First-principles data

With ωB97M-V/SMD//B3LYP-D4, we obtain for F⁻ attack on Si(OH)₃-OH with Si–O bond breaking in aqueous medium (no explicit water beyond the model, etchant concentration 1 mol·L⁻¹, associative mechanism) (remark: this method missed its lab check; with so few waters the barrier may be far off) a gas-phase electronic contribution to ΔG‡ at 25 °C of 45.5 kJ/mol, a contribution of implicit solvation to the free energy of activation at 25 °C of 28.8 kJ/mol, a zero-point vibrational energy (ZPVE) contribution to the Gibbs energy of activation at 25 °C of -9.5 kJ/mol, a thermal enthalpy correction to ΔG‡ (excluding ZPE) at 25 °C of 1.0 kJ/mol and an entropy term (-TΔS) of the free energy barrier at 25 °C of -3.7 kJ/mol.
Calculations on HF-induced splitting of SiF₃-NHCH₃ (SiCN model cluster) at its Si–N bond under aqueous conditions (1 M etchant, 3 more waters treated explicitly, associative channel) with ωB97M-V/SMD//B3LYP-D4 (remark: this method missed its lab check; ωB97M-V's Si-N barriers are far below those from measured etch rates) yield a gas-phase electronic contribution to ΔG‡ at 25 °C of 111.6 kJ/mol, a contribution of implicit solvation to the free energy of activation at 25 °C of -26.9 kJ/mol, a zero-point vibrational energy (ZPVE) contribution to the Gibbs energy of activation at 25 °C of -8.1 kJ/mol, a thermal enthalpy correction to ΔG‡ (excluding ZPE) at 25 °C of -1.5 kJ/mol and an entropy term (-TΔS) of the free energy barrier at 25 °C of 2.9 kJ/mol.
Calculations on HF₂⁻-mediated scission of the Si-Si σ bond in Si(OH)₃-SiH₂CH₃ in water (cluster model of carbon-doped silicon) (1 M etchant, 3 more waters treated explicitly, associative channel) with ωB97M-V/SMD//B3LYP-D4 (remark: this method missed its lab check) yield a gas-phase electronic contribution to ΔG‡ at 25 °C of -95.6 kJ/mol, a contribution of implicit solvation to the free energy of activation at 25 °C of 114.7 kJ/mol, a zero-point vibrational energy (ZPVE) contribution to the Gibbs energy of activation at 25 °C of 10.8 kJ/mol, a thermal enthalpy correction to ΔG‡ (excluding ZPE) at 25 °C of -1.8 kJ/mol and an entropy term (-TΔS) of the free energy barrier at 25 °C of 56.7 kJ/mol.
Calculations on the aqueous cleavage of the Si-N bond of SiF3-NHSiH3 (a cluster model of silicon nitride) by F⁻ (6 further explicit waters, etchant at 1 mol/L, associative path) with ωB97M-V/SMD//B3LYP-D4 (remark: this method missed its lab check; another path, with a much lower barrier, may be taken instead; ωB97M-V's Si-N barriers are far below those from measured etch rates) yield a gas-phase electronic contribution to ΔG‡ at 25 °C of 93.7 kJ/mol, a contribution of implicit solvation to the free energy of activation at 25 °C of -54.8 kJ/mol, a zero-point vibrational energy (ZPVE) contribution to the Gibbs energy of activation at 25 °C of -11.7 kJ/mol, a thermal enthalpy correction to ΔG‡ (excluding ZPE) at 25 °C of -5.6 kJ/mol and an entropy term (-TΔS) of the free energy barrier at 25 °C of 14.0 kJ/mol.
Calculations on Si nitride Si-N bond cleavage by H₂PO₄⁻ (Si(NH₂)₂F-N(SiH₃)₂ cluster, aqueous phase) (1 M etchant, 3 more waters treated explicitly, associative channel) with ωB97M-V/SMD//B3LYP-D4 (remark: this method missed its lab check; probably overstates the barrier, as another protonated group would leave first; ωB97M-V's Si-N barriers are far below those from measured etch rates) yield a gas-phase electronic contribution to ΔG‡ at 25 °C of 200.0 kJ/mol, a contribution of implicit solvation to the free energy of activation at 25 °C of -149.0 kJ/mol, a zero-point vibrational energy (ZPVE) contribution to the Gibbs energy of activation at 25 °C of 0.4 kJ/mol, a thermal enthalpy correction to ΔG‡ (excluding ZPE) at 25 °C of -1.6 kJ/mol and an entropy term (-TΔS) of the free energy barrier at 25 °C of 0.8 kJ/mol.
With ωB97M-V/SMD//B3LYP-D4, we obtain for Ge–O bond cleavage in Ge(OGeH₃)₂(OH)-OGeH₃ (a cluster model of GeO₂) by F⁻ in aqueous solution (1 M etchant, 3 more waters treated explicitly, associative channel) (remark: this method missed its lab check) a gas-phase electronic contribution to ΔG‡ at 25 °C of -65.0 kJ/mol, a contribution of implicit solvation to the free energy of activation at 25 °C of 71.0 kJ/mol, a zero-point vibrational energy (ZPVE) contribution to the Gibbs energy of activation at 25 °C of 1.8 kJ/mol, a thermal enthalpy correction to ΔG‡ (excluding ZPE) at 25 °C of -5.8 kJ/mol and an entropy term (-TΔS) of the free energy barrier at 25 °C of 70.4 kJ/mol.
With ωB97M-V/SMD//B3LYP-D4, we obtain for Ge-H oxidation of GeH₃-H by H₂SO₅(aq) (3 extra waters included explicitly, relative to the preassociated etchant at 1 M, single-step oxidation path) (remark: this method missed its lab check; B3LYP-D4 and ωB97M-V disagree, so the saddle may be misplaced; probably too high, as this functional overestimates saddles with a long O-O bond; ωB97M-V's barriers for Ge and SiGe are far above those from measured etch rates) a gas-phase electronic contribution to ΔG‡ at 25 °C of 128.3 kJ/mol, a contribution of implicit solvation to the free energy of activation at 25 °C of -26.7 kJ/mol, a zero-point vibrational energy (ZPVE) contribution to the Gibbs energy of activation at 25 °C of -7.7 kJ/mol, a thermal enthalpy correction to ΔG‡ (excluding ZPE) at 25 °C of 1.9 kJ/mol and an entropy term (-TΔS) of the free energy barrier at 25 °C of 36.3 kJ/mol.
Calculations on the aqueous cleavage of the Si-O bond of SiF-O at a corner of the cube Si8O12, whose other corners bear H (a cluster model of SiO2) by HF (3 further explicit waters, etchant at 1 mol/L, associative path) with ωB97M-V/SMD//B3LYP-D4 (remark: this method missed its lab check) yield a gas-phase electronic contribution to ΔG‡ at 25 °C of 31.9 kJ/mol, a contribution of implicit solvation to the free energy of activation at 25 °C of -29.8 kJ/mol, a zero-point vibrational energy (ZPVE) contribution to the Gibbs energy of activation at 25 °C of 7.0 kJ/mol, a thermal enthalpy correction to ΔG‡ (excluding ZPE) at 25 °C of -0.8 kJ/mol and an entropy term (-TΔS) of the free energy barrier at 25 °C of 56.1 kJ/mol.
With ωB97M-V/SMD//B3LYP-D4, we obtain for the aqueous cleavage of the Si-Sb bond of SiH2(OH)-SbH2 (a cluster model of antimony-doped silicon) by HF2⁻ with NH4⁺ (reactants plus 3 explicit H2O, preformed etchant complex conc. 1 M, associative mechanism) (remark: this method missed its lab check) a gas-phase electronic contribution to ΔG‡ at 25 °C of -27.7 kJ/mol, a contribution of implicit solvation to the free energy of activation at 25 °C of 14.6 kJ/mol, a zero-point vibrational energy (ZPVE) contribution to the Gibbs energy of activation at 25 °C of 9.2 kJ/mol, a thermal enthalpy correction to ΔG‡ (excluding ZPE) at 25 °C of -1.5 kJ/mol and an entropy term (-TΔS) of the free energy barrier at 25 °C of 54.1 kJ/mol.
Calculations on Mo–O bond cleavage in MoO₂(OH)-OMoO₂OH (a cluster model of MoO₃) by F⁻ in aqueous solution (+1 explicit H₂O, etchant 1 mol/L, metal coordinates the incoming group first) with ωB97M-V/SMD//B3LYP-D4 (remark: this method missed its lab check; the metal has fewer neighbors than in many solids, so may react far more easily than its film; the metal may hold too few waters; with so few waters the barrier may be far off; ωB97M-V's barriers on metals are below measured ones; forms with a further bridge, which can be much lower, were left out) yield a gas-phase electronic contribution to ΔG‡ at 25 °C of 48.9 kJ/mol, a contribution of implicit solvation to the free energy of activation at 25 °C of 7.3 kJ/mol, a zero-point vibrational energy (ZPVE) contribution to the Gibbs energy of activation at 25 °C of -16.1 kJ/mol, a thermal enthalpy correction to ΔG‡ (excluding ZPE) at 25 °C of -2.1 kJ/mol and an entropy term (-TΔS) of the free energy barrier at 25 °C of 1.9 kJ/mol.
With ωB97M-V/SMD//B3LYP-D4, we obtain for the aqueous cleavage of the Hf-N bond of Hf(NH2)3-NHHf(NH2)3 (a cluster model of a nitrogen-rich nitride of Hf) by F⁻ (3 additional explicit water molecules, 1 M etchant, pathway in which the metal first binds the incoming group) (remark: this method missed its lab check; another path, with a much lower barrier, may be taken instead; the metal has fewer neighbors than in many solids, so may react far more easily than its film; the metal may hold too few waters; ωB97M-V's barriers on metals are below measured ones; forms with a further bridge, which can be much lower, were left out) a gas-phase electronic contribution to ΔG‡ at 25 °C of 46.7 kJ/mol, a contribution of implicit solvation to the free energy of activation at 25 °C of 10.0 kJ/mol, a zero-point vibrational energy (ZPVE) contribution to the Gibbs energy of activation at 25 °C of -2.4 kJ/mol, a thermal enthalpy correction to ΔG‡ (excluding ZPE) at 25 °C of -0.9 kJ/mol and an entropy term (-TΔS) of the free energy barrier at 25 °C of 2.5 kJ/mol.
Calculations on Ga–O bond cleavage in Ga(OH)₂(H₂O)-OGa(OH)₂(H₂O) (Ga₂O₃ cluster model) by two HF molecules in aqueous solution (3 additional explicit water molecules, 1 M preassociated etchant, incoming ligand binds to the metal first) with ωB97M-V/SMD//B3LYP-D4 (remark: this method missed its lab check; the metal has fewer neighbors than in many solids, so may react far more easily than its film; the metal may hold too few waters; ωB97M-V's barriers on metals are below measured ones; forms with a further bridge, which can be much lower, were left out) yield a gas-phase electronic contribution to ΔG‡ at 25 °C of 9.8 kJ/mol, a contribution of implicit solvation to the free energy of activation at 25 °C of 25.9 kJ/mol, a zero-point vibrational energy (ZPVE) contribution to the Gibbs energy of activation at 25 °C of -0.5 kJ/mol, a thermal enthalpy correction to ΔG‡ (excluding ZPE) at 25 °C of -3.1 kJ/mol and an entropy term (-TΔS) of the free energy barrier at 25 °C of 6.5 kJ/mol.